DFT results

LC-ωPBE gives an Ga3≡As• dangling bond near the HfO2/GaAs(110) interface (1.3 Å into the GaAs from interface 1, the upper (110) face of GaAs against HfO2, total charge 0, reaction: As• + H2 → As-H + H) (remark: one path at one site in one model; the released atom ends up bonded, not free; an end point may not be fully relaxed; not checked against measurements) an energy of the transition state relative to the neutral passivated site alone and a free H atom of -0.32 eV and an energy of the final state relative to the neutral passivated site alone and a free H atom of -0.51 eV.